Computed values

| crystal | case | functional | remark | initial-state contribution to the In 1s binding energy shift from the average over In atoms in the defect-free film [eV] | ΔEB(In 1s, initial state) with respect to the same site in the defect-free cell [eV] |
|---|---|---|---|---|---|
| underdense amorphous InGaZnO4 of density 4.75 g/cm³ | In atom (bonded to 5 O; 3.95 Å from the defect) at an O vacancy holding two H (charge 0; as two H on metals; the missing O was bonded to 1 In and 3 Zn; nearest metals Zn at 1.9 Å, In at 2.0 Å, Zn at 2.1 Å, Zn at 2.9 Å and Zn at 3.1 Å) | DFT (r2SCAN) | not checked against measurements; a learned potential made the glass; with the core hole its sign may differ | 0.15 | -0.11 |